ordered Ga0.75Al0.25P [P-43m], zirconium on the gallium site (Zr_Ga), ordered alloy
functional: DFT-HSE06
distance from the Zr atom to its nearest neighbour, P (charge +1): 2.51 Å
displacement of the Zr atom from the lattice site (charge +1): 0.03 Å
distance from the Zr atom to its nearest neighbour, P (charge 0): 2.51 Å
displacement of the Zr atom from the lattice site (charge 0): 0.02 Å
distance from the Zr atom to its nearest neighbour, P (charge -1): 2.51 Å
displacement of the Zr atom from the lattice site (charge -1): 0.02 Å